| formula | space group | system | theory | remark | result |
|---|---|---|---|---|---|
| cubic Y2O3 | #206 | vacancy–N defect pair (v_{Y}–N_{O}), charge 0, spin 1, on the Y site with 6 O at a mean 2.28 Å, about C1 symmetry, nucleus: N with 1 O at 1.26 Å and 2 Y at 2.70 to 2.75 Å, part of the defect and with the most spin | PBEsol on HSE06 geometries | - | isotropic ¹⁴N hyperfine coupling a 12.8 MHz; axial ¹⁴N hyperfine coupling b (A∥ = a + 2b) -16.7 MHz; quadrupole coupling eQVzz/h of ¹⁴N 2.16 MHz; net spin on the atom (in its Voronoi cell) 1.266 electrons |
| the reaction Co(Me-amd)2* → Co(CH3NC(CH2)NCH3)(Me-amd)* + H* on Si-terminated CoSi2(111) precovered with 6.1 I per nm² | - | 1.49 nm² cell, Me-amd: N,N'-dimethylacetamidinate | harmonic transition-state theory on RPBE//rev-vdW-DF2 | an adsorbed state may be short-lived; the surface itself rearranges; the search may have missed a lower arrangement of the layer; may be too fast, as any rise to the separated fragments isn't counted; the reactant is unbound in this method, so this means little | log10 of the forward rate constant in s⁻¹ (200 °C) -13.8; log10 of the forward rate constant in s⁻¹ (300 °C) -9.4; log10 of the forward rate constant in s⁻¹ (400 °C) -6.3 |
| decomposition of CH2C(CH2)NH2* into CH2C(CH2)NH* and H* over Ni/Si-terminated NiSi(010) (lattice constants ordered b < a < c) | - | - | optB88-vdW//rev-vdW-DF2 | not checked against measurements | reaction energy (each species adsorbed separately) -0.33 eV |
| bare Mo(110) | - | band of the in-plane vibration of H bonded to three Mo (mixed with the up-and-down vibration of H bonded to three Mo; the lower in wavenumber of 2 such; one mode per cell) at the reacting site after the step AlHMe2 → AlMe2* + H*, 1.1 nm² cell | rev-vdW-DF2 | such values missed their lab check in r2SCAN+rVV10; the product may have lower forms | harmonic wavenumber 651 cm-1 |
| the first intermediate in the aqueous cleavage of the Si-Si bond of Si(OH)3-Si(GeH3)3 (a cluster model of SiGe) by OH⁻ | - | 3 further explicit waters, etchant at 1 mol/L, associative path; at this point: adduct | B3LYP-D4/C-PCM | - | Si-Si distance (bond to the leaving group) 2.376 Å |
| EtOH adsorbed on bare anatase TiO2(001) | - | coverage 0.78 per nm², reacted: split into C2H5O (on Ti) and H (on O), 1 O-H bond opened | HSE06-D3//r²SCAN+rVV10 | the real surface's reconstruction is left out; the surface is metastable, as it has a lower form; other products may be lower | reactive adsorption energy from the gas (negative if exothermic) -2.51 eV |
| reaction Rh(C2H4)2(Cp)* + O* → Rh(C2H4)2* + cyclo[CH(O)CHCHCHCH]* on Rh(100) | - | - | harmonic transition-state theory on rev-vdW-DF2 | this method missed its lab check on barriers; the saddle is only one stage's, and another may be higher; DFT didn't follow the whole path | log10 of the backward rate constant in s⁻¹ (300 °C, per site at unit coverages) -1.7 |
| gas-phase dissociative ionization e⁻ + Hf(OMe)4(py) → Hf(OMe)3(py)⁺ + OCH3 + 2 e⁻ | - | py: pyridine | r²SCAN-D4//ωB97X-D3(BJ) | not checked against measurements | thermochemical threshold energy at 0 K 8.68 eV |
| As_Ga substitutional defect near the HfO2/GaAs(110) interface | - | 7.1 Å into GaAs from interface 2, lower (110) face of GaAs against HfO2, site bonded to 4 As | DFT (r2SCAN) | one site in one model; one charge is only metastable; the same calculation in HSE06 missed its lab check | transition level above valence band of GaAs (0/-1) 1.34 eV; transition level above valence band of GaAs (0/-2) 1.25 eV; transition level above valence band of GaAs (-1/-2) 1.16 eV |
| 2H-WS2 | #194 | missing W atom (v_{W}), μ_tot(q = 0) = 0 μB, μ_tot(q = -1) = 1 μB | hybrid DFT (HSE06) | such values missed their lab check | emission width at 0 K (hole capture at charge -1) 0.07 eV |
| rhombohedral TiBaO3 | #160 | Ti-site Nb (Nb_{Ti}) | r²SCAN with HSE06 band edges | a further charge may be stable; this method missed its lab check | highest stable charge 1 e; lowest stable charge 0.00 e |
| amorphous mixed oxide of indium, gallium and zinc in the atomic proportions 1:2:1 | - | Ga atom (with a share of the trapped electrons; neighbours O at 1.85, 1.87 and 1.87 Å; nearest metal Zn at 2.48 Å; 1.28 Å from the defect) at an O vacancy (charge 0; the missing O was bonded to 2 Ga and 2 Zn; nearest metals Ga at 1.3 Å, Zn at 1.8 Å, Zn at 2.0 Å, Ga at 2.4 Å and Ga at 3.2 Å) | DFT (r2SCAN) | not checked against measurements; a learned potential made the glass; includes a lasting rearrangement of the glass; with the core hole its sign may differ | initial-state Ga 1s binding-energy shift (relative to its element's mean in the defect-free film) 0.18 eV; initial-state Ga 1s binding-energy shift (relative to the same atom without the defect) 0.23 eV |
| a bilayer of MoSiGeN4 (N-Si-N-Mo-N-Ge-N from the bottom) in AbBcBbA CaAbAaC stacking | - | sites lettered from the bottom, anions in capitals | HSE06-D3(BJ) on r²SCAN+rVV10 geometries | not checked against measurements | electrostatic potential step (vacuum above minus below) -1205.5 mV |
| the reaction Ru(CH2CHCH2)2(cod)* → Ru(CH2CHCH2)(cod)* + CH2CHCH2* on Ru(0001) precovered with 10.1 H per nm² | - | 1.59 nm² cell, cod: 1,5-cyclooctadiene | harmonic transition-state theory on rev-vdW-DF2 | this method missed its lab check on clean surfaces' barriers; the search may have missed a lower arrangement of the layer; any barrier to entering the layer is left out; may be too fast, as any rise to the separated fragments isn't counted | log10 of the reaction probability per collision from the gas (300 °C, if the layer doesn't block it) 0.0 |
| sinoite (Si2N2O) | - | Si-site vanadium, lowest formation energy configuration for each q | hybrid DFT (HSE06) | the supercell may bias an open shell's anisotropy; not checked against measurements | transition level above the valence band top at a hydrostatic volume change of -1.5% (0/-1) 3.350 eV; transition level above the valence band top at a hydrostatic volume change of +1.5% (0/-1) 3.203 eV; transition level above the valence band top at -2% biaxial strain in the (001) plane (0/-1) 3.474 eV; transition level above the valence band top at +2% biaxial strain in the (001) plane (0/-1) 3.108 eV; transition level above the valence band top at -1% strain under uniaxial stress along [100] (0/-1) 3.319 eV; transition level above the valence band top at +1% strain under uniaxial stress along [100] (0/-1) 3.226 eV |
| w-AlN | - | Zr–O defect pair (Zr_{Al}–O_{N}), charge +1, spin 1/2, about Cs symmetry, nucleus: N with 4 Al at 1.90 to 2.00 Å and 1 Zr at 2.69 Å, 2.69 Å from the atom with the most spin | r²SCAN on HSE06 geometries | in a test radical the isotropic part was over 25% off the all-electron value | isotropic ¹⁴N hyperfine coupling a 3.89 MHz; axial ¹⁴N hyperfine coupling b (A∥ = a + 2b) 0.86 MHz |